First-principles data

At the harmonic transition-state theory on rev-vdW-DF2 level, the (CH3)2NNH2* + O* → CH3N(CH2)NH2* + OH* step on the (0001) surface of Ru (remark: this method missed its lab check on barriers) shows a log10 of the forward rate constant in s⁻¹ (200 °C, per site at unit coverages) of -0.7, a log10 of the forward rate constant in s⁻¹ (300 °C, per site at unit coverages) of 1.6, a log10 of the forward rate constant in s⁻¹ (400 °C, per site at unit coverages) of 3.2 and a log10 of the backward rate constant in s⁻¹ (300 °C, per site at unit coverages) of 3.3.
According to HISS, an Al substitutional on Si in 4H-silicon carbide (at a hexagonal (h) Si lattice site, total spin moment 1 μB in the 0 charge state and 0 μB in the -1 charge state) (remark: such values missed their lab check) has an emission width at 0 K (electron capture at charge 0) of 0.51 eV.
At the DFT (PBEsol) level, epsilon-titanium hydride [I4/mmm, No. 139] (crystal structure from r2SCAN) shows a ballistic conductance per area (across the (001) plane) of 0.524 ×10¹⁵ S/m², a ballistic conductance per area (across the (100) plane) of 0.509 ×10¹⁵ S/m², a ballistic conductance per area (across the (110) plane) of 0.487 ×10¹⁵ S/m², a ballistic conductance per area (across the (101) plane) of 0.515 ×10¹⁵ S/m² and a ballistic conductance per area (across the (111) plane) of 0.508 ×10¹⁵ S/m².
According to rev-vdW-DF2 on r²SCAN+rVV10 geometries, one Ar atom in non-crystalline AlN (remark: not checked against measurements; a learned potential made the glass; in some cells counted from a lower form of the glass) has a solution energy at the lowest site (from the free gas, negative if bound, median over 5 cells) of 2.76 eV.